Simulation summary

Calculations on the reaction Ru(EtCp)2* → Ru(EtCp)* + (EtCp)* on Ru(0001) precovered with 10.1 H per nm² (1.59 nm² cell) with harmonic transition-state theory on r²SCAN+rVV10//rev-vdW-DF2 (remark: the same calculation in rev-vdW-DF2 missed its lab check on clean surfaces' barriers; the search may have missed a lower arrangement of the layer; any barrier to entering the layer is left out; DFT didn't follow the whole path; may be too fast, as any rise to the separated fragments isn't counted) yield a decadic logarithm of the reactive sticking coefficient at 300 °C in the absence of blocking by the layer of -3.4.
With harmonic transition-state theory on r²SCAN+rVV10//rev-vdW-DF2, we obtain for the elementary reaction TiBr₄* → TiBr₃* + Br* on the Si-terminated (111) surface of C54-phase TiSi₂ at a preadsorbed Ti coverage of 17.6 nm⁻² (1.36 nm² cell) (remark: the same calculation in rev-vdW-DF2 missed its lab check on clean surfaces' barriers; may include the slab's own magnetism; may be too fast, as any rise to the separated fragments isn't counted) a log10 of the reaction probability per gas-surface collision at 300 °C of 0.0.